Computed values

r²SCAN+rVV10 predicts that the band of the symmetric Hf-O stretch of O bonded to C and Hf (mixed with the O-C stretch of CH3 bonded to O; one mode per cell) at the reacting site after the step O-Hf(OMe)3* + H2O → O-Hf(OH)(OMe)2* + MeOH (earlier: Hf(OMe)4 monomer binds at O-H and loses OMe as MeOH) on alpha-cristobalite SiO2 (101) surface carrying 4.9 × 10¹⁴ single silanols/cm² (in-plane cell area of 1.6 nm²) (remark: not checked against measurements; the product may have lower forms; less sure, as it couples to atoms that were held) has an infrared intensity per cell for polarization perpendicular to the surface of 15 km/mol.
r²SCAN gives nitrogen trapped by the tantalum vacancy in Ta2C [P-3m1, #164] (N in a Ta vacancy surrounded by 5 Ta and 1 C, C host atoms displaced from ideal sites, vacancy creation included, N supplied from N2 gas, removed Ta to pure Ta) (remark: not checked against measurements) a solution energy E_sol excluding zero-point energy of 2.97 eV and a ZPE-corrected solution energy of 3.00 eV.
rev-vdW-DF2 gives an ordered monolayer of the carboxylic acid C9H18O2 (R-COOH → RCOO* + ½ H2, R = octyl) on bare ZrN(100) (3.82 molecules per nm², 2 per cell) (remark: this kind of calculation missed its lab check; such changes were mostly too negative) a ΔWF upon coating of 0.14 eV.
LAK on r²SCAN geometries predicts that In-site-doped In2O3 (Ia-3) with [La]/([La] + [In]) = 1.56% (4.8×10²⁰ cm⁻³) (neutral dopant in a periodic supercell, site coordinated by 6 O, undoped r2SCAN lattice parameters, site symmetry 2, without SOC) (remark: not checked against measurements; another form is close in energy, and other methods may prefer it) has a doped-to-undoped conduction band velocity ratio at the filling level for one electron per dopant, corrected for supercell band folding of 0.99, a Bloch spectral weight of the unfolded CB where EF would lie if each dopant donated one electron of 98 %, a fraction of conduction-band weight on lanthanum at the level one electron per dopant would fill to of 0.2 % and a contribution of the replaced host atom to the conduction band before doping, at the Fermi level for one electron per dopant of 0.9 %.